compound & space group & method & volume [A^3/atom] \\
\hline
Cs2FI & P4/mbm & BLYP & 43 \\
cubic Sn$_{3}$ZrC$_{4}$ & P$\bar{4}$3m, #215 & DFT (PBE) & 17 \\
tetragonal NbTaNa$_{2}$O$_{6}$ & P4/mmm, #123 & MACE-MPA-0 (machine-learned potential) & 13 \\
rhombohedral Bi$_{2}$SSe$_{2}$ & R$\bar{3}$m, #166 & MACE-MPA-0+D3(BJ) (machine-learned potential) & 27 \\